## In$_4$GaTe$_5$ (indium gallium telluride) [Cmcm]
DFT-HSE06 results
calculated E$_g$ (direct): 1.15 eV
calculated electronic band gap E$_g$ with SOC included: 0.90 eV

## BeSrGeO$_4$ (10$\bar{1}$0) [P6$_3$]
DFT-r2SCAN results
surface energy σ: 1.48 J/m^2

## intermetallic CuAg$_5$ [Cmmm]
DFT-r2SCAN results
ρ$_{calc}$: 10.20 g/cm3
energy above the convex hull of competing phases: 64 meV per atom
crystal binding energy relative to isolated atoms: 2.98 eV/atom
Fermi-level density of states: 0.27 per eV per atom

## BaCuInS$_3$ (barium copper indium sulfide) [Cm]
r²SCAN+rVV10 results
heat of formation: -1.19 eV/atom

## Bi$_2$B$_3$Br$_3$ (213) [I4/mcm]
r²SCAN+rVV10 results
surface energy σ: 0.17 J/m^2

## Nb$_5$Tl$_2$Te$_2$ (niobium thallium telluride) [P4/mmm]
r²SCAN+rVV10 results
incompressibility: 57 GPa

## intermetallic KPtGa$_6$ (201) [P4/mmm]
DFT-r2SCAN results
workfunction: 3.52 eV

## CaHf$_7$S$_{12}$ (calcium hafnium sulfide) [C2/m], interstitial helium
DFT-r2SCAN results
binding energy of a single interstitial He atom: -0.26 eV
volume occupied by a single inserted He atom: 5.0 Å3
change in total magnetic moment of the cell on adding one He atom: 0.00 μ_B